HSE06 run on β-Si3N4 in P6_3/m, no. 176, Sb_N, on the N site with 3 Si neighbours at a mean 1.74 Å, net spin 1 μB at charge +1 and 0 μB at charge 0 (remark: it has rearranged away from the named sites; one charge is never the lowest (negative U); such energies were too low in their lab check) finished: vertical emission energy if radiative (electron capture at charge +1) = 2.70 eV, vertical photoionization energy (electron release from charge 0) = 5.10 eV, vertical emission energy if radiative (hole capture at charge 0) = 0.67 eV, vertical photoionization energy (hole release from charge +1) = 3.06 eV
HISS run on baddeleyite-type HfO2, Pd_Hf, net spin 1 μB at charge -1 and 0 μB at charge -2, in a metastable form at charge -1 (remark: a lower electronic state was found; such values missed their lab check) finished: vertical emission energy if radiative (electron capture at charge -1) = 2.31 eV, vertical photoionization energy (electron release from charge -2) = 5.20 eV
HSE06 run on monoclinic ZrO2 in P2_1/c, no. 14, Ru_Zr, net spin 1 μB at charge -1 and 0 μB at charge -2 (remark: such energies were too low in their lab check) finished: vertical emission energy if radiative (electron capture at charge -1) = 0.43 eV, vertical photoionization energy (electron release from charge -2) = 2.23 eV
r²SCAN run on β-Ga2O3, Cu_Ga, on the Ga site with 6 O neighbours at a mean 2.00 Å, net spin 2 μB at charge 0 and 1 μB at charge -1 (remark: the host also self-traps holes; such energies were too low in their lab check) finished: vertical emission energy if radiative (hole capture at charge -1) = 0.97 eV, vertical photoionization energy (hole release from charge 0) = 2.68 eV
HSE06 run on C in Fd-3m, Ni on C's site, net spin 2 μB at charge 0 and 3 μB at charge -1 (remark: the spin is unsure; such energies were too low in their lab check) finished: vertical emission energy if radiative (electron capture at charge 0) = 2.53 eV, vertical photoionization energy (electron release from charge -1) = 2.93 eV, vertical emission energy if radiative (hole capture at charge -1) = 2.36 eV, vertical photoionization energy (hole release from charge 0) = 2.77 eV
HSE06 run on corundum (Al2O3), P_O, net spin 0 μB at charge +7 and 1 μB at charge +6 (remark: it has rearranged away from the named sites; one charge is never the lowest (negative U); the same atoms are lower as another defect; an unsure charge correction; such energies were too low in their lab check) finished: vertical emission energy if radiative (electron capture at charge +7) = 3.07 eV, vertical photoionization energy (electron release from charge +6) = 6.58 eV, vertical emission energy if radiative (hole capture at charge +6) = 1.54 eV, vertical photoionization energy (hole release from charge +7) = 5.04 eV
HSE06 run on MgO in Fm-3m, no. 225, P_O, net spin 0 μB at charge +5 and 1 μB at charge +4 (remark: it has rearranged away from the named sites; one charge is never the lowest (negative U); an unsure charge correction; such energies were too low in their lab check) finished: vertical emission energy if radiative (electron capture at charge +5) = 2.36 eV, vertical photoionization energy (hole release from charge +5) = 4.18 eV
DD-r2SCAN run on wurtzite ZnO in P6_3mc, no. 186, V_O–V_O center, net spin 1 μB at charge +3 and 0 μB at charge +2 (remark: one charge is never the lowest (negative U); the pair isn't bound at some charges; such values missed their lab check) finished: vertical emission energy if radiative (electron capture at charge +3) = 1.26 eV, vertical photoionization energy (hole release from charge +3) = 2.09 eV